| crystal | symmetry | case | functional | remark | result |
|---|---|---|---|---|---|
| Si | Fd-3m | Lomer edge dislocation, Burgers vector 1/2⟨110⟩, line along ⟨110⟩, glide plane (001), core structure: 5/7 ring, dipole array with cores 19 Å apart | dielectric-dependent r2SCAN hybrid on r2SCAN geometries | not checked against measurements; the crystal between the cell's cores is strongly sheared | dislocation energy per unit length, including core and elastic contributions 1.186 eV/Å |
| SiC | F-43m | perfect 60° dislocation, Burgers vector 1/2⟨110⟩, line along ⟨110⟩, glide plane (111), core structure: Si core: glide set, with a 5/7 ring and its core atoms paired along the line; C core: glide set, with a 5/7 ring and a single period, dipole array with cores 15 Å apart | HSE06 on r2SCAN geometries | not checked against measurements | average dislocation energy per unit length for the carbon and silicon cores, core and elastic terms included 2.442 eV/Å |